First-principles data

Mn₉Nb₄Sn₅TaZr (I-4, #82) by r²SCAN → calculated energy band gap 0.00 eV
GaO₁₂SbTi₄ (P2₁2₁2, #18) by r²SCANh → calculated Eg (with SOC) 3.82 eV, crystal density 5.18 g/cm^3, formation energy ΔEcp relative to the most competing phases 14 meV atom⁻¹
ordered Bi₂Te₀.₅S₂.₅ (Pmn2₁, #31) by r²SCAN+rVV10 → net magnetic moment μ 0.00 μ_B/atom
Cr2TiNb16VO14 (P4/mmm), (110) surface, no spin by GGA-PBEsol → specific surface energy 1.92 J/m2